Calculated properties

CdO3Zr (R-3) by MACE-MPA-0 (machine-learned potential) -> stiffness matrix element C44 27.16 GPa, Poisson's ratio (Voigt–Reuss–Hill average) 0.368, polycrystalline longitudinal sound velocity 5.541 km s⁻¹, vt (polycrystal) 2.534 km s⁻¹, θD^el 353.8 K
TiAlS3 (Pnma) by PBEsol+DMFT -> largest persistent d-electron local moment in the paramagnet 0.861 Bohr magnetons, largest instantaneous d-electron local moment 1.531 Bohr magnetons, quasiparticle mass renormalisation 2.509